DFT results

- MoCu<sub>2</sub>O<sub>5</sub> (space group C2/m, no. 12): hybrid DFT (HSE06) volume 13.8 Å³/atom